Relaxed structures from a DFT study of an O vacancy near the interface of Al2SiO5 on GaN(0001)

They can include metastable forms and reference structures, such as a clean host or a free molecule. Learned potentials proposed many of the starting structures, and made any amorphous part.

A periodic cell (Al30Ga75H4N75O75Si15), relaxed in r2SCAN:
274
Lattice="11.4785 0 0 -0.4415 11.47 0 0.5053 -0.5656 23.5528" pbc="T T T"
N 3.59 0.917 0.027
N 7.239 8.606 0.038
N 0.994 10.129 0.037
N 0.472 1.657 0.06
N 2.702 3.956 0.08
N 8.08 5.547 0.071
N 10.283 7.84 0.059
N 9.382 10.866 0.075
Ga 8.458 0.717 0.501
Ga 5.387 1.493 0.493
Ga 3.643 7.526 0.543
Ga 7.572 3.731 0.554
Ga 4.517 4.509 0.573
Ga 1.423 5.287 0.632
Ga 9.878 6.001 0.615
Ga 6.7 6.822 0.621
Ga 5.848 9.828 0.566
Ga 2.818 10.547 0.593
Ga 2.249 2.187 0.69
Ga 10.693 2.995 0.66
Ga 0.585 8.323 0.657
Ga 8.938 9.073 0.725
Ga -0.33 11.373 0.719
N 8.474 0.677 2.481
N 5.401 1.437 2.475
N 7.602 3.732 2.517
N 4.517 4.489 2.547
N 3.622 7.548 2.536
N 5.852 9.869 2.531
N 2.297 2.182 2.614
N 10.695 2.97 2.6
N 1.431 5.284 2.583
N 9.83 6.028 2.571
N 6.729 6.8 2.578
N 0.565 8.32 2.59
N 8.951 9.087 2.642
N 2.761 10.606 2.555
N -0.342 11.368 2.636
Ga 6.718 0.176 3.173
Ga 3.65 0.914 3.197
Ga 8.913 2.457 3.179
Ga 5.837 3.219 3.166
Ga 2.758 3.987 3.197
Ga 11.146 4.758 3.225
Ga 8.05 5.516 3.188
Ga 4.955 6.276 3.178
Ga 1.89 7.051 3.237
Ga 10.277 7.803 3.241
Ga 7.16 8.58 3.214
Ga 4.084 9.328 3.182
Ga 1.007 10.103 3.239
Ga 9.353 10.886 3.23
Ga 0.534 1.689 3.256
N 6.726 0.167 5.135
N 8.928 2.449 5.132
N 5.839 3.217 5.123
N 8.054 5.51 5.145
N 4.959 6.276 5.138
N 4.079 9.335 5.146
N 3.637 0.916 5.155
N 0.542 1.681 5.199
N 2.751 3.977 5.156
N 11.146 4.749 5.171
N 1.878 7.049 5.183
N 10.272 7.81 5.19
N 7.162 8.573 5.167
N 0.993 10.106 5.186
N 9.369 10.876 5.175
Ga 11.578 -0.105 5.835
Ga 8.488 0.678 5.803
Ga 5.399 1.442 5.784
Ga 2.317 2.195 5.811
Ga 10.689 2.963 5.797
Ga 7.603 3.723 5.776
Ga 4.52 4.496 5.781
Ga 1.438 5.258 5.8
Ga 9.814 6.019 5.802
Ga 6.72 6.777 5.792
Ga 3.654 7.551 5.804
Ga 0.562 8.326 5.834
Ga 8.929 9.085 5.804
Ga 5.837 9.85 5.796
Ga 2.762 10.603 5.821
N 5.388 1.446 7.729
N 10.697 2.961 7.745
N 7.606 3.711 7.719
N 4.515 4.497 7.733
N 1.443 5.26 7.748
N 6.723 6.763 7.749
N 11.571 -0.115 7.801
N 8.503 0.673 7.75
N 2.309 2.187 7.779
N 9.821 6.014 7.752
N 3.658 7.544 7.752
N 0.574 8.339 7.788
N 8.933 9.077 7.758
N 5.836 9.845 7.751
N 2.752 10.595 7.786
Ga 6.722 0.18 8.348
Ga 3.646 0.906 8.406
Ga 0.525 1.681 8.395
Ga 8.929 2.466 8.407
Ga 5.842 3.234 8.391
Ga 2.764 3.987 8.388
Ga 11.16 4.74 8.363
Ga 8.047 5.475 8.383
Ga 4.958 6.262 8.421
Ga 1.9 7.042 8.396
Ga 10.277 7.808 8.37
Ga 7.162 8.552 8.378
Ga 4.077 9.312 8.431
Ga 9.351 10.852 8.434
Ga 0.995 10.121 8.479
N 6.714 0.207 10.27
N 8.957 2.469 10.345
N 5.814 3.246 10.314
N 11.182 4.738 10.321
N 8.07 5.458 10.326
N 1.914 7.041 10.333
N 10.313 7.798 10.309
N 7.149 8.531 10.323
N 3.631 0.891 10.373
N 0.51 1.674 10.361
N 2.746 3.987 10.356
N 4.957 6.243 10.393
N 4.077 9.285 10.384
N 9.313 10.83 10.416
N 0.982 10.15 10.5
Ga 9.836 6.016 10.826
Ga 5.395 1.456 10.92
Ga 2.293 2.188 10.878
Ga 6.743 6.73 10.921
Ga 5.854 9.867 10.895
Ga 8.446 0.706 10.957
Ga 10.693 2.983 10.963
Ga 4.51 4.474 11.031
Ga 1.452 5.283 10.952
Ga 0.591 8.302 10.951
Ga 8.914 8.998 11.019
Ga 11.487 -0.078 11.053
Ga 3.659 7.514 11.124
Ga 2.822 10.578 11.117
Ga 7.581 3.702 11.214
H 8.996 8.634 12.505
O 6.013 10.335 12.605
O 2.222 2.111 12.744
O 9.912 5.811 12.72
O 8.342 1.069 12.835
O 5.396 1.773 12.791
O 6.932 6.418 12.758
O 0.985 8.162 12.77
O 11.084 0.387 12.91
O 11.092 3.175 12.885
O 4.181 4.178 12.917
O 1.25 5.444 12.862
O 3.608 7.109 12.919
O 3.315 10.445 12.888
Al 7.076 2.269 13.298
Al 0.61 1.792 13.509
Al 11.206 4.841 13.473
Al 3.845 2.248 13.605
Al 8.408 5.869 13.616
Al 2.169 6.69 13.787
Al 9.503 0.221 13.893
O 8.122 10.138 14.036
Si 6.431 10.112 14.102
Si 0.561 8.83 14.185
Al 6.3 7.083 14.336
Si 4.264 4.781 14.448
O 1.33 10.221 14.428
Si 2.869 10.811 14.376
O 10.5 8.918 14.455
O 3.421 0.909 14.652
O 8.115 7.219 14.735
O 5.9 8.695 14.654
O 8.72 4.592 14.767
O 5.526 5.637 14.879
Al 8.867 8.793 14.937
O 7.06 2.504 14.98
O 4.062 3.27 15.131
O 2.937 5.536 15.099
O 1.147 7.552 15.095
O 6.458 -0.236 15.156
O 0.765 1.753 15.188
O 11.181 5.249 15.251
O 9.724 0.77 15.482
O 3.542 10.292 15.842
Si 9.724 4.768 15.973
Al 0.095 6.751 16.44
Al 1.031 0.805 16.546
Si 6.635 2.469 16.493
O 8.735 9.416 16.491
Al 5.591 -0.335 16.645
Al 3.573 2.423 16.739
O 5.27 1.552 16.791
O 10.063 3.362 16.755
O 1.784 3.526 16.924
O 9.656 6.109 16.922
O 0.735 10.561 16.851
Al 9.462 1.421 17.013
Al 2.786 5.069 16.963
O 6.592 3.91 17.175
O 2.65 0.981 17.294
O 7.719 1.61 17.444
O 1.457 6.186 17.424
O 11.139 8.134 17.42
Al 2.635 10.647 17.388
Al 11.699 3.249 17.606
O 3.997 3.899 17.75
O 3.879 6.627 17.688
O 6.698 6.804 17.706
O 11.294 1.407 17.848
O 6.517 10.149 17.765
Si 8.136 9.765 17.892
Si 0.361 9.427 17.968
Al 8.414 6.741 18.227
O 2 9.069 18.202
O 4.191 10.833 18.21
O 9.298 -0.201 18.328
Si 5.313 6.913 18.511
Al 2.399 7.337 18.456
Al 5.565 4.089 18.569
O 8.416 8.456 18.821
O 11.288 4.124 19.044
Al 5.414 10.081 19.218
O 11.204 10.223 19.186
Al 10.742 0.202 19.252
Al 7.543 1.722 19.333
O 9.162 2.543 19.311
O 8.814 5.312 19.258
O 4.953 8.317 19.266
O 5.392 5.594 19.531
O 6.215 2.828 19.612
Si 9.757 4.076 19.598
O 7.039 0.101 19.967
O 2.058 6.955 20.058
O 10.687 0.923 20.909
O 5.335 10.022 21.084
O 10.142 3.777 21.224
O 1.736 -0.384 21.292
O 7.703 1.999 21.302
O 1.425 2.564 21.303
O 2.325 4.723 21.311
O 9.381 7.311 21.291
O 6.353 7.501 21.337
O 8.027 9.865 21.321
O 4.624 2.627 21.394
O 0.231 8.636 21.443
O 2.925 9.032 21.362
Si 6.26 2.94 21.484
O 6.713 4.484 21.485
Al 5.68 5.874 21.495
O 0.25 6.002 21.458
Si 2.434 6.35 21.496
O 4.061 6.673 21.492
Al 4.608 8.433 21.532
Si 6.739 10.807 21.471
Al 9.451 2.136 21.571
Al 0.462 4.225 21.586
Al 7.927 8.148 21.689
Al 0.84 0.988 21.759
Al 3.06 3.203 21.785
Si 1.516 9.581 21.814
Si 10.866 7.305 21.852
H 4.045 0.35 22.559
H 8.545 4.996 22.603
H 9.894 10.221 22.609
N 7.178 -0.342 23.247
N 9.471 1.929 23.447
N 6.326 2.685 23.399
N 2.317 6.516 23.366
N 11.691 4.16 23.515
N 5.48 5.711 23.521
N 4.63 8.73 23.495

A periodic cell (Al30Ga75H4N75O75Si15, charge +1, net moment 1 μB), relaxed in r2SCAN:
274
Lattice="11.4785 0 0 -0.4415 11.47 0 0.5053 -0.5656 23.5528" pbc="T T T"
N 3.586 0.921 0.033
N 7.234 8.61 0.047
N 0.989 10.135 0.04
N 0.472 1.664 0.067
N 2.704 3.961 0.082
N 8.077 5.552 0.075
N 10.278 7.847 0.058
N 9.378 10.872 0.077
Ga 8.453 0.722 0.497
Ga 5.385 1.495 0.493
Ga 3.64 7.525 0.547
Ga 7.57 3.734 0.554
Ga 4.518 4.51 0.572
Ga 1.424 5.292 0.634
Ga 9.875 6.007 0.616
Ga 6.696 6.825 0.625
Ga 5.846 9.834 0.571
Ga 2.811 10.553 0.599
Ga 2.247 2.193 0.694
Ga 10.69 3 0.661
Ga 0.582 8.328 0.656
Ga 8.936 9.08 0.726
Ga -0.334 11.379 0.722
N 8.472 0.683 2.483
N 5.4 1.442 2.479
N 7.6 3.736 2.521
N 3.621 7.551 2.543
N 5.85 9.875 2.538
N 2.296 2.189 2.622
N 10.693 2.975 2.605
N 4.517 4.491 2.55
N 1.431 5.288 2.589
N 9.83 6.034 2.576
N 6.727 6.803 2.586
N 0.565 8.325 2.593
N 8.951 9.094 2.645
N 2.759 10.611 2.563
N -0.343 11.373 2.641
Ga 6.718 0.183 3.173
Ga 3.65 0.919 3.197
Ga 8.911 2.462 3.178
Ga 5.837 3.223 3.168
Ga 2.759 3.993 3.2
Ga 11.146 4.763 3.224
Ga 8.051 5.519 3.188
Ga 4.952 6.278 3.176
Ga 1.888 7.055 3.239
Ga 10.279 7.809 3.238
Ga 7.16 8.585 3.211
Ga 4.083 9.332 3.181
Ga 1.004 10.107 3.24
Ga 9.352 10.893 3.229
Ga 0.531 1.695 3.256
N 6.727 0.175 5.14
N 8.927 2.456 5.139
N 5.841 3.222 5.133
N 4.956 6.277 5.142
N 3.639 0.922 5.162
N 0.54 1.688 5.207
N 2.753 3.983 5.167
N 11.148 4.753 5.177
N 8.057 5.513 5.151
N 1.878 7.053 5.192
N 10.278 7.818 5.191
N 7.166 8.58 5.17
N 4.079 9.338 5.152
N 0.992 10.11 5.193
N 9.369 10.884 5.179
Ga 11.579 -0.1 5.834
Ga 8.489 0.685 5.802
Ga 5.4 1.448 5.784
Ga 2.316 2.2 5.807
Ga 10.687 2.97 5.797
Ga 7.605 3.727 5.779
Ga 4.522 4.499 5.785
Ga 1.437 5.263 5.803
Ga 9.82 6.029 5.794
Ga 6.718 6.783 5.775
Ga 3.655 7.552 5.8
Ga 0.565 8.331 5.838
Ga 8.937 9.091 5.797
Ga 5.839 9.858 5.786
Ga 2.761 10.609 5.815
N 5.391 1.453 7.741
N 7.609 3.719 7.739
N 9.83 6.03 7.749
N 6.717 6.771 7.735
N 5.84 9.854 7.748
N 11.575 -0.111 7.806
N 8.503 0.682 7.759
N 2.308 2.192 7.78
N 10.69 2.97 7.756
N 4.519 4.497 7.753
N 1.441 5.266 7.762
N 3.663 7.542 7.762
N 0.585 8.342 7.805
N 8.948 9.082 7.755
N 2.754 10.601 7.787
Ga 6.725 0.185 8.343
Ga 8.055 5.505 8.35
Ga 7.175 8.556 8.344
Ga 3.644 0.911 8.399
Ga 0.522 1.688 8.387
Ga 8.931 2.467 8.413
Ga 5.846 3.234 8.392
Ga 2.759 3.987 8.384
Ga 11.152 4.751 8.367
Ga 4.967 6.263 8.416
Ga 1.907 7.044 8.398
Ga 10.286 7.816 8.383
Ga 4.079 9.319 8.405
Ga 9.353 10.859 8.43
Ga 0.999 10.127 8.48
N 6.71 0.204 10.28
N 11.166 4.753 10.33
N 8.076 5.512 10.29
N 10.337 7.809 10.335
N 7.168 8.537 10.277
N 3.634 0.898 10.371
N 0.499 1.686 10.351
N 8.945 2.47 10.389
N 5.828 3.238 10.355
N 2.741 3.983 10.359
N 4.97 6.234 10.425
N 1.941 7.037 10.363
N 4.083 9.288 10.372
N 9.311 10.848 10.412
N 0.996 10.159 10.521
Ga 5.874 9.854 10.829
Ga 5.398 1.447 10.922
Ga 2.279 2.179 10.868
Ga 1.437 5.273 10.946
Ga 9.827 6.036 10.87
Ga 6.771 6.763 10.916
Ga 11.487 -0.066 11.04
Ga 8.432 0.699 10.986
Ga 10.697 2.996 10.98
Ga 4.497 4.453 11.032
Ga 0.614 8.31 10.967
Ga 8.921 9.016 11.018
Ga 7.605 3.757 11.091
Ga 3.682 7.526 11.068
Ga 2.838 10.589 11.122
H 8.946 8.677 12.502
O 6.097 10.152 12.579
O 2.191 2.067 12.736
O 9.787 5.781 12.735
O 5.329 1.628 12.809
O 6.859 6.608 12.8
O 1.155 8.172 12.783
O 11.058 0.436 12.875
O 8.24 0.925 12.88
O 11.092 3.208 12.885
O 4.106 4.098 12.917
O 1.222 5.489 12.854
O 3.437 10.428 12.873
O 3.784 7.152 13.033
Al 0.581 1.815 13.513
Al 11.142 4.886 13.462
Al 3.787 2.226 13.588
Al 6.738 1.232 13.805
Al 8.313 6.054 13.774
Al 2.146 6.706 13.8
Al 9.548 0.174 13.884
Al 5.473 7.096 13.859
Si 6.508 9.898 14.069
O 8.145 10.089 14.113
Si 0.633 8.885 14.165
O 10.606 9.288 14.27
O 1.481 10.206 14.436
Si 2.985 10.796 14.363
Si 4.185 4.69 14.463
O 3.483 0.885 14.653
O 5.902 8.56 14.68
O 8.579 4.652 14.833
O 5.423 5.619 14.772
O 8.628 7.315 14.846
O 6.43 -0.234 14.932
O 6.978 2.452 14.966
Al 9.108 8.898 15.026
O 2.874 5.506 15.079
O 1.061 7.55 15.08
O 0.778 1.721 15.181
O 4.002 3.216 15.153
O 11.125 5.235 15.237
O 9.651 0.841 15.434
O 3.658 10.281 15.833
Si 9.661 4.78 15.972
Si 6.635 2.492 16.508
Al 11.51 6.713 16.462
O 8.974 9.666 16.527
Al 5.635 -0.341 16.63
Al 1.057 0.816 16.563
O 10.04 3.358 16.737
O 5.293 1.52 16.777
Al 3.581 2.406 16.782
O 0.769 10.564 16.808
O 1.769 3.512 16.948
Al 9.476 1.493 16.982
Al 2.762 5.054 16.997
O 9.705 6.053 17.015
O 6.559 3.933 17.161
O 2.677 0.962 17.304
O 7.733 1.64 17.434
O 1.436 6.185 17.416
O 11.127 8.155 17.367
Al 2.671 10.628 17.375
Al 11.671 3.27 17.613
O 6.549 10.195 17.646
O 3.863 6.603 17.678
O 6.702 6.751 17.712
O 11.292 1.419 17.831
O 3.994 3.882 17.765
Si 0.359 9.442 17.924
Si 8.188 9.84 17.871
Al 8.404 6.734 18.23
O 1.999 9.063 18.17
O 4.223 10.827 18.192
O 9.252 -0.128 18.419
Al 2.387 7.333 18.448
Si 5.314 6.899 18.492
Al 5.567 4.091 18.588
O 8.391 8.482 18.736
O 11.262 4.147 19.044
O 11.2 10.247 19.134
O 4.987 8.326 19.199
Al 5.449 10.077 19.191
Al 10.745 0.229 19.26
Al 7.561 1.697 19.331
O 9.159 2.561 19.332
O 8.778 5.325 19.303
O 5.365 5.594 19.539
O 6.228 2.812 19.6
Si 9.739 4.098 19.621
O 7.017 0.072 19.937
O 2.058 6.958 20.051
O 10.696 0.936 20.916
O 5.331 10.007 21.072
O 10.139 3.788 21.24
O 1.731 -0.379 21.289
O 7.694 1.96 21.299
O 1.425 2.573 21.307
O 2.324 4.732 21.314
O 9.377 7.33 21.283
O 6.347 7.503 21.338
O 8.019 9.864 21.315
O 4.622 2.628 21.384
O 0.225 8.647 21.438
O 2.919 9.03 21.368
Si 6.259 2.929 21.479
O 6.707 4.475 21.479
Al 5.675 5.873 21.491
O 0.251 6.013 21.46
Si 2.43 6.359 21.495
O 4.057 6.684 21.496
Si 6.727 10.801 21.464
Al 9.448 2.14 21.568
Al 0.461 4.234 21.596
Al 4.602 8.44 21.563
Al 7.918 8.15 21.702
Al 0.845 0.997 21.765
Al 3.061 3.21 21.785
Si 10.861 7.316 21.849
Si 1.511 9.588 21.815
H 4.039 0.353 22.565
H 8.54 5.001 22.607
H 9.894 10.226 22.611
N 7.17 -0.344 23.244
N 9.467 1.934 23.447
N 6.326 2.684 23.396
N 2.315 6.521 23.371
N 11.691 4.166 23.523
N 5.478 5.713 23.522
N 4.626 8.735 23.51

A periodic cell (Al30Ga75H4N75O75Si15), relaxed in r2SCAN:
274
Lattice="11.4785 0 0 -0.4415 11.47 0 0.5053 -0.5656 23.5528" pbc="T T T"
N 3.588 0.927 0.032
N 7.239 8.614 0.041
N 0.995 10.14 0.038
N 0.473 1.668 0.062
N 2.704 3.966 0.083
N 8.08 5.558 0.07
N 10.283 7.852 0.057
N 9.383 10.877 0.073
Ga 8.458 0.73 0.492
Ga 5.387 1.498 0.496
Ga 7.575 3.738 0.548
Ga 3.644 7.533 0.546
Ga 4.519 4.517 0.578
Ga 1.427 5.298 0.639
Ga 9.878 6.013 0.618
Ga 6.699 6.83 0.624
Ga 5.851 9.84 0.568
Ga 2.817 10.559 0.601
Ga 2.248 2.198 0.696
Ga 10.688 3.005 0.655
Ga 0.588 8.334 0.658
Ga 8.939 9.087 0.725
Ga -0.33 11.384 0.722
N 8.475 0.691 2.475
N 5.402 1.448 2.476
N 7.603 3.743 2.512
N 4.518 4.498 2.549
N 3.623 7.56 2.538
N 5.853 9.882 2.532
N 2.297 2.195 2.62
N 10.693 2.982 2.597
N 1.434 5.295 2.588
N 9.832 6.041 2.572
N 6.729 6.811 2.58
N 0.568 8.332 2.59
N 8.953 9.101 2.64
N 2.762 10.618 2.56
N -0.341 11.381 2.638
Ga 6.721 0.191 3.174
Ga 3.652 0.927 3.202
Ga 8.913 2.47 3.18
Ga 5.84 3.23 3.17
Ga 2.761 4 3.206
Ga 11.147 4.768 3.226
Ga 8.052 5.525 3.189
Ga 4.954 6.286 3.179
Ga 1.891 7.063 3.242
Ga 10.281 7.816 3.24
Ga 7.162 8.592 3.212
Ga 4.086 9.34 3.184
Ga 1.007 10.115 3.243
Ga 9.353 10.902 3.23
Ga 0.531 1.704 3.26
N 6.728 0.185 5.134
N 8.928 2.465 5.133
N 5.843 3.231 5.127
N 8.058 5.521 5.143
N 4.956 6.285 5.137
N 4.08 9.347 5.149
N 3.641 0.932 5.16
N 0.54 1.698 5.204
N 2.754 3.992 5.165
N 11.15 4.759 5.172
N 1.879 7.061 5.189
N 10.28 7.826 5.185
N 7.167 8.589 5.163
N 0.994 10.118 5.19
N 9.369 10.895 5.176
Ga 11.579 -0.09 5.838
Ga 8.488 0.698 5.811
Ga 5.403 1.459 5.793
Ga 2.316 2.209 5.815
Ga 10.683 2.978 5.808
Ga 7.606 3.736 5.79
Ga 4.526 4.505 5.793
Ga 1.438 5.27 5.809
Ga 9.82 6.035 5.798
Ga 6.72 6.789 5.778
Ga 3.656 7.56 5.804
Ga 0.565 8.339 5.841
Ga 8.938 9.1 5.798
Ga 5.841 9.868 5.79
Ga 2.762 10.619 5.82
N 5.394 1.464 7.739
N 7.609 3.731 7.732
N 4.521 4.505 7.749
N 9.833 6.038 7.738
N 6.715 6.78 7.725
N 8.951 9.093 7.748
N 5.838 9.865 7.744
N 11.576 -0.099 7.803
N 8.499 0.697 7.759
N 2.307 2.202 7.781
N 10.686 2.98 7.757
N 1.443 5.275 7.762
N 3.661 7.553 7.758
N 0.585 8.351 7.801
N 2.753 10.613 7.786
Ga 7.175 8.563 8.341
Ga 6.724 0.197 8.354
Ga 3.649 0.926 8.406
Ga 0.517 1.702 8.396
Ga 5.858 3.248 8.428
Ga 2.765 3.997 8.393
Ga 11.15 4.759 8.373
Ga 8.055 5.509 8.376
Ga 4.968 6.271 8.417
Ga 1.907 7.053 8.404
Ga 10.284 7.819 8.385
Ga 4.079 9.329 8.407
Ga 9.349 10.873 8.429
Ga 8.919 2.489 8.456
Ga 0.998 10.137 8.482
N 6.707 0.21 10.291
N 11.167 4.761 10.329
N 8.079 5.541 10.28
N 10.343 7.818 10.328
N 7.166 8.556 10.264
N 3.633 0.906 10.373
N 0.502 1.696 10.356
N 8.939 2.485 10.402
N 5.824 3.246 10.357
N 2.738 3.994 10.363
N 4.962 6.245 10.414
N 1.94 7.047 10.367
N 4.078 9.299 10.37
N 9.311 10.857 10.4
N 0.994 10.165 10.517
Ga 5.875 9.862 10.825
Ga 5.403 1.478 10.922
Ga 2.279 2.19 10.872
Ga 1.434 5.279 10.948
Ga 9.812 6.039 10.868
Ga 6.774 6.768 10.902
Ga 11.482 -0.057 11.03
Ga 8.438 0.731 10.976
Ga 10.675 3.005 10.981
Ga 4.515 4.452 11.025
Ga 0.609 8.318 10.967
Ga 8.921 9.025 10.998
Ga 3.685 7.533 11.067
Ga 2.835 10.603 11.114
Ga 7.599 3.81 11.428
H 8.974 8.719 12.486
O 6.031 10.062 12.592
O 2.186 2.055 12.742
O 9.816 5.8 12.735
O 5.315 1.605 12.824
O 6.828 6.68 12.777
O 1.143 8.177 12.79
O 11.06 0.411 12.88
O 8.239 0.859 12.883
O 11.103 3.207 12.89
O 4.09 4.092 12.917
O 1.231 5.489 12.861
O 3.391 10.453 12.879
O 3.777 7.167 13.04
Al 0.569 1.804 13.512
Al 11.144 4.887 13.46
Al 3.783 2.223 13.588
Al 8.252 5.916 13.699
Al 6.755 1.255 13.791
Al 2.149 6.71 13.799
Al 9.546 0.106 13.879
Al 5.475 7.122 13.862
Si 6.476 9.882 14.079
O 8.115 10.039 14.109
Si 0.612 8.876 14.173
O 10.575 9.238 14.296
Si 2.948 10.809 14.368
Si 4.199 4.69 14.452
O 1.445 10.21 14.454
O 3.45 0.898 14.681
O 5.87 8.566 14.745
O 8.605 4.583 14.833
O 5.435 5.623 14.754
O 8.567 7.207 14.778
O 6.421 -0.229 14.923
O 7.004 2.432 14.991
Al 9.047 8.787 14.973
O 2.887 5.503 15.083
O 1.065 7.548 15.09
O 0.751 1.707 15.187
O 4.023 3.217 15.156
O 11.141 5.223 15.248
O 9.647 0.77 15.435
O 3.639 10.285 15.831
Si 9.671 4.765 15.967
Si 6.645 2.482 16.522
Al 11.517 6.701 16.463
O 8.93 9.525 16.497
Al 5.632 -0.353 16.611
Al 1.059 0.802 16.561
O 10.043 3.339 16.747
O 5.303 1.51 16.788
Al 3.587 2.39 16.767
O 0.767 10.553 16.831
O 1.769 3.497 16.935
Al 9.482 1.453 16.964
Al 2.764 5.038 16.976
O 9.707 6.047 17.008
O 6.557 3.924 17.173
O 2.677 0.955 17.312
O 1.445 6.168 17.416
O 11.147 8.127 17.407
Al 2.674 10.622 17.381
O 7.751 1.645 17.459
Al 11.672 3.254 17.603
O 6.553 10.184 17.636
O 3.873 6.599 17.676
O 6.707 6.742 17.714
O 11.294 1.404 17.835
O 3.987 3.869 17.764
Si 8.188 9.797 17.845
Si 0.372 9.424 17.944
Al 8.411 6.727 18.223
O 2.015 9.054 18.177
O 4.231 10.817 18.187
O 9.287 -0.173 18.355
Al 2.393 7.318 18.441
Si 5.319 6.894 18.491
Al 5.555 4.086 18.589
O 8.384 8.469 18.762
O 11.267 4.131 19.039
Al 10.749 0.204 19.248
O 4.998 8.322 19.202
Al 5.466 10.071 19.178
O 11.216 10.227 19.157
Al 7.55 1.707 19.34
O 8.787 5.321 19.303
O 9.156 2.554 19.395
O 5.364 5.59 19.54
O 6.215 2.812 19.607
Si 9.751 4.099 19.627
O 7.048 0.065 19.923
O 2.065 6.958 20.049
O 10.696 0.925 20.904
O 5.343 10.013 21.062
O 10.151 3.8 21.247
O 1.74 -0.372 21.29
O 7.673 1.949 21.312
O 1.423 2.576 21.309
O 2.33 4.734 21.315
O 9.386 7.329 21.284
O 6.353 7.503 21.336
O 8.031 9.867 21.319
O 4.617 2.617 21.391
O 0.234 8.65 21.439
O 2.927 9.039 21.361
Al 9.442 2.145 21.534
Si 6.251 2.927 21.492
O 6.702 4.472 21.48
Al 5.676 5.875 21.491
O 0.263 6.019 21.461
Si 2.433 6.362 21.495
O 4.06 6.69 21.494
Si 6.739 10.806 21.46
Al 0.467 4.238 21.604
Al 4.609 8.446 21.555
Al 7.926 8.152 21.696
Al 0.841 0.998 21.761
Al 3.06 3.21 21.789
Si 1.519 9.594 21.815
Si 10.87 7.32 21.851
H 4.041 0.36 22.564
H 8.547 5.008 22.602
H 9.899 10.231 22.607
N 7.174 -0.34 23.24
N 9.47 1.94 23.425
N 6.323 2.69 23.401
N 2.319 6.526 23.368
N 11.696 4.173 23.525
N 5.481 5.718 23.52
N 4.631 8.742 23.503
